First-principles data

| formula | space group | system | theory | remark | result | lab value |
|---|---|---|---|---|---|---|
| Br₃CsHg | Pm3̄m, #221 | - | r2SCAN | doubtful | N(E) within ~0.2 eV of E_F 0.105 states/eV per atom | - |
| CHf₂N₂Nb | I4mm, #107 | - | AM05 | - | N(E) within ~0.2 eV of E_F 0.287 states/eV per atom | - |
| beta-AlCo | - | - | PBE | - | N(E) within ~0.2 eV of E_F 0.433 states/eV per atom; mean Fermi velocity ⟨v_F⟩ 2.956 10⁵ m/s; intraband plasma frequency ω_p (isotropic average) 3.961 eV; ω_p (basal plane) 3.953 eV; ħω_p,c 3.977 eV; ρ × λ (directional average) 17.16 10⁻¹⁶ Ω m² | - |
| Ti | P6/mmm, #191 | - | PBE | doubtful: the average over energy may be far from the value at the Fermi level itself, and can even change the other way | N(E) within ~0.2 eV of E_F 0.951 states/eV per atom | - |
| NbTa | P4/nmm, #129 | - | PBEsol | - | N(E) within ~0.2 eV of E_F 1.333 states/eV per atom; mean Fermi velocity ⟨v_F⟩ 5.229 10⁵ m/s; G_H 51.94 GPa; isotropic Young's modulus in the Voigt–Reuss–Hill (VRH) scheme 143.2 GPa; elastic modulus C11 279.1 GPa; elastic modulus C12 157.3 GPa | - |
| AlAsNP | Pmm2, #25 | - | optB88-vdW | - | N(E) within ~0.2 eV of E_F 0.200 states/eV per atom; mean Fermi velocity ⟨v_F⟩ 5.657 10⁵ m/s | - |
| AgCuSn2 | P-3m1 | - | r2SCAN | - | N(E) within ~0.2 eV of E_F 0.323 states/eV per atom; mean Fermi velocity ⟨v_F⟩ 11.00 10⁵ m/s | - |
| hexagonal MoP | - | at 6 gigapascals | vdW-DF-C09 | - | N(E) within ~0.2 eV of E_F 0.367 states/eV per atom; mean Fermi velocity ⟨v_F⟩ 6.525 10⁵ m/s | - |
| tetragonal Pt₂Si | - | - | revPBE | - | N(E) within ~0.2 eV of E_F 0.248 states/eV per atom; mean Fermi velocity ⟨v_F⟩ 10.62 10⁵ m/s | - |
| AsB₂InP₂ | P3m1, #156 | - | revPBE+D3(BJ) | - | N(E) within ~0.2 eV of E_F 0.252 states/eV per atom | - |
| D022 NbPd₃ | - | - | PBE | - | N(E) within ~0.2 eV of E_F 0.494 states/eV per atom; mean Fermi velocity ⟨v_F⟩ 4.420 10⁵ m/s | - |
| TiCu2Al | P4mm | - | LDA | - | N(E) within ~0.2 eV of E_F 0.629 states/eV per atom; mean Fermi velocity ⟨v_F⟩ 3.678 10⁵ m/s | - |
| hcp Zn | - | +3.6% strain applied along the [112̄0] axis | r2SCAN | - | N(E) within ~0.2 eV of E_F 0.217 states/eV per atom; mean Fermi velocity ⟨v_F⟩ 13.07 10⁵ m/s; intraband plasma frequency ω_p (isotropic average) 9.402 eV; ρ × λ (directional average) 8.645 10⁻¹⁶ Ω m² | unstrained Zn (P63/mmc): plasma energy 10 eV |
| HfIr₃ | Pm3̄m, #221 | biaxial ε_∥ = +2.4%, (001) plane | PBE | - | N(E) within ~0.2 eV of E_F 0.685 states/eV per atom; mean Fermi velocity ⟨v_F⟩ 5.088 10⁵ m/s | - |
| CN₂NbZr₂ | I4mm, #107 | - | SCAN | - | N(E) within ~0.2 eV of E_F 0.295 states/eV per atom | - |
| CrB-type CaSi | Cmcm | - | LDA | - | N(E) within ~0.2 eV of E_F 0.465 states/eV per atom | - |